Computed values

Compound  Space group  System  Method  Remark  ¹⁹F principal hyperfine coupling constant (smallest in magnitude) [MHz]  Intermediate-magnitude principal value of the ¹⁹F hyperfine tensor [MHz]  Largest-magnitude principal value of the ¹⁹F hyperfine tensor [MHz]  Core contribution to the ¹⁹F Fermi-contact hyperfine coupling [MHz]
sapphire (Al2O3)  -  substitutional C on the Al site adjacent to substitutional F on the O site, charge +1, spin 1/2, about C1 symmetry, nucleus: F with 3 Al at 1.85 to 2.11 Å, part of the defect, 2.97 Å from the atom with the most spin  hybrid DFT (HSE06)  in a test radical the isotropic part was over 25% off the all-electron value  8.79  9.77  15.7  -0.01
ordered Hf0.5Zr0.5O2  No. 7  substitutional F on the O site adjacent to substitutional W on the Hf site, polar orthorhombic phase, Hf and Zr in alternate (001) planes, charge 0, spin 3/2, on the O site with 2 Hf and 1 Zr at a mean 2.11 Å, about C1 symmetry, nucleus: F with 1 W at 2.20 Å, 1 Zr at 2.28 Å, 1 Hf at 2.32 Å and 1 O at 2.52 Å, part of the defect, 2.2 Å from the atom with the most spin  hybrid DFT (HSE06)  in a test radical the isotropic part was over 25% off the all-electron value  -5.04  11.7  29.2  -5.33